Compound, Space group, System, Method, Remark, Result
BSb, -, sheet, HSE06 hybrid DFT, -, conduction band minimum below the vacuum level 4.1 eV
LaLuO3 (lanthanum lutetium oxide), "P-3m1, trigonal", at 3 GPa, MACE-MPA-0+D3(BJ) (machine-learned potential), -, volume 14 Å^3/atom
Ba3Ti2SnO9, "Pmm2, orthorhombic", -, DFT (PBE), doubtful: it includes the strain energy of another functional's geometry, formation energy per atom -2.7 eV/atom
Hf3ZrO8, Amm2, +1.6% biaxial strain in the (100) plane, PET-OMAD-S+D3(BJ) (machine-learned potential), -, volume 11 Å^3/atom
InTe (indium(II) telluride), -, "two-dimensional (2D) nanosheet, on the lattice of InSe", PBEsol+D3(BJ), -, harmonic average of the effective mass of holes over crystal directions 0.192 m0
Tl3Ge, "P6_3/mmc, hexagonal", on the lattice of Tl3Pb, DFT-LDA, -, average nearest-neighbor distance 3.295 Å; average nearest-neighbor distance at the 12-coordinate Ge site 3.373 Å
Pt2Si, I4/mmm, "+2.4% biaxial strain in the (110) plane, other dimensions held", DFT (PBE), -, lowest zone-center optical phonon frequency (negative if imaginary) 109.0 cm-1
LiDy2Co2, "P4/mbm, tetragonal", -, DFT (PBE), -, length of lattice vector a 7.063 Å; c-axis length 3.837 Å